DFT results

compound  symmetry  case  method  result
Mg₂SrSb₂  P3̄m1  -  r²SCAN+rVV10  rms displacement along one axis at 298 K (Sr) 0.105 Å; rms displacement along one axis at 298 K (Mg) 0.109 Å; rms displacement along one axis at 298 K (Sb) 0.095 Å
potassium plumbate  Cmc2₁  -  DFT (r2SCAN)  strongest infrared line 365 cm-1; strongest infrared line's intensity 739 km/mol; total infrared intensity 2437 km/mol; highest polar longitudinal frequency 617 cm-1
hexagonal WSi2  P6222  -  HSE06 + SOC  undoped conductivity over relaxation time (a, 300 K) 0.0011 ×10¹⁸ per Ω m s; undoped conductivity over relaxation time (a, 600 K) 0.16 ×10¹⁸ per Ω m s; undoped conductivity over relaxation time (a, 900 K) 1.2 ×10¹⁸ per Ω m s; undoped conductivity over relaxation time (c, 300 K) 0.0014 ×10¹⁸ per Ω m s; undoped conductivity over relaxation time (c, 600 K) 0.20 ×10¹⁸ per Ω m s; undoped conductivity over relaxation time (c, 900 K) 1.5 ×10¹⁸ per Ω m s
GaCrB₂O₆  R3̄  T = 300 K  r²SCAN+U  lattice thermal conductivity within one 100 nm grain (a) 14 W/(m K); lattice thermal conductivity within one 100 nm grain (b) 14 W/(m K); lattice thermal conductivity within one 100 nm grain (c) 12 W/(m K)